Computed values

Within harmonic transition-state theory on RPBE//rev-vdW-DF2, C₂H₄(a) → CH₂CH(a) + H(a) on the Ir(111) surface with a preadsorbed carbon density of 3.9 atoms/nm² (cell cross-section 1.03 nm^2) (remark: the search may have missed a lower arrangement of the layer; any barrier to entering the layer is left out) is found to have a log₁₀ of the reaction probability per gas-surface collision at 300 °C, without blocking by the layer of -6.2.

fluorine substituting for oxygen in amorphous indium gallium oxide with In:Ga = 1:5 (mean over 7 sites with 2 Ga around the defect's anion, Fermi level at the conduction band minimum, against ½F2 and ½O2) was studied in HSE (remark: a learned potential made the glass; not checked against measurements), where its energy of formation for charge state +1 equals -0.26 eV.